Calculated properties

gas-phase elimination of an atomic chlorine anion from RuCl4⁻ to leave RuCl3 by ωB97M-V//ωB97X-D3(BJ) (remark: not checked against measurements) -> dissociation energy D_0 3.06 eV
a free-standing (110) film of 8 cation layers cut from polar orthorhombic (Pca21) HfO2, polar axis c, with 3 HCl taken up on each face per 36 Å² cell by one-shot HSE06 on r²SCAN+rVV10 orbitals and geometries (remark: not checked against measurements; some molecules are loosely bound and turn easily; sensitive to the arrangement of H; the k-mesh can miss a band edge) -> ionisation potential referenced to the higher of the two faces' vacuum levels 8.60 eV, ionisation potential referenced to the lower of the two faces' vacuum levels 8.42 eV, depth of the conduction band minimum below the higher of the two surface vacuum levels 3.26 eV, EEA on the low-vacuum-level side of the slab 3.09 eV, calculated electronic band gap (counting any surface states) 5.33 eV
amorphous-phase InGaZnO4, Zn atom (bonded to 4 O; 3.96 Å from the defect) at interstitial H (charge -1; as H on metal; nearest metals Ga at 1.6 Å, Zn at 2.0 Å, Ga at 2.8 Å, In at 3.0 Å and Ga at 3.3 Å) by LAK on r²SCAN geometries (remark: such values missed their lab check; a learned potential made the glass; usually not the lowest form at this charge; includes a lasting rearrangement of the glass) -> QCC C_Q for Zn-67 30.8 MHz
monoclinic (P21/c) ZrO2 with Ga on 6.25% of the cation sites and V on 6.25% of the cation sites, stress-free, one quasi-random Zr28Ga2V2O64 cell by HSE (remark: not checked against measurements) -> direction-averaged optical permittivity 4.59
pristine GaAs(110), C atom (in C2H6In; bonded to 3 H and In; one of 2 alike) of reacted InMe3 (split into C2H6In (on As) and CH3 (on Ga)), adsorption density 0.74 nm⁻² by r²SCAN on r²SCAN+rVV10 geometries (remark: other products may be lower) -> Q_Bader of C (ground state) -0.44 e, Q_Bader of C (final state, incl. core-hole charge) -1.22 e, Bader electrons gained by the adsorbate upon core-hole creation (overestimates the charge transfer) 0.28
β-Si3N4(0001) surface with 6.0 NH2 groups and 6.0 NH groups per nm², etch step (*N)2(*NH)SiCl + HF(g) + H2O(g) → (*N)2(*NH)SiF + HCl(g) + H2O(g) (HF replacing Cl, with H2O as the proton's relay), supercell cross-section 1.50 nm² by transition-state theory on HSE06-D3(BJ)//r²SCAN+rVV10 with a CCSD(T) cluster correction (remark: r2SCAN+rVV10 missed its lab check on barriers) -> log₁₀[k(25 °C)/s⁻¹] for reaction from the adsorbed complex -19.2, log₁₀[k(250 °C)/s⁻¹] for reaction from the adsorbed complex -5.3, log₁₀[k(600 °C)/s⁻¹] for reaction from the adsorbed complex 2.1
gas-phase dissociation MoCl2(NCMe)2⁺ → MoCl2(NCMe) + MeCN⁺, NCMe: acetonitrile by ωB97M-V//ωB97X-D3(BJ) (remark: not checked against measurements) -> dissociation energy D_0 6.44 eV
CH2CO_ads on ruthenium (10-15) by rev-vdW-DF2 -> ZPE change on adsorption 0.07 eV, Bader net charge Q_ads -0.79 e, work function shift on adsorption at 1 adsorbate per 1.35 nm² -0.09 eV, highest unscaled harmonic adsorbate frequency ω_max 3085 cm^-1